Task: estimate the DFT-HSE06 result for a vacancy on the N sublattice in gallium nitride (charge 0, spin 1/2, about Cs symmetry, nucleus: Ga with 4 N at 1.94 to 1.95 Å, 5.57 Å from the atom with the most spin, mean of 4 alike) (remark: the isotropic part lacks core polarization).
Answer: ⁶⁹Ga isotropic hyperfine coupling 49.1 MHz and ⁶⁹Ga anisotropic hyperfine parameter b (A∥ = a + 2b) 1.99 MHz